Ru(0001) with 1 ML of H in fcc sites, C atom (in a molecule with no bond to the surface; bonded to 2 H, N and C; one of 2 alike) of intact adsorbed trimethyl(pyrrolidino)silane, 0.99 nm⁻² coverage by RPBE ΔSCF on r²SCAN+rVV10 geometries (remark: not checked against measurements; the hole is probably overscreened in this small cell) → core-level C 1s binding-energy shift (relative to C bonded to 2 H, N and C in gaseous SiMe3(NC4H8), after adding the adsorbate-free surface's work function) -1.08 eV